With r2SCAN, we obtain for Ag2YbLiSb2 (space group P-3m1, trigonal) ((0001) in-plane biaxial strain of -3%) a mean in-plane stress, positive in tension of -3.737 GPa.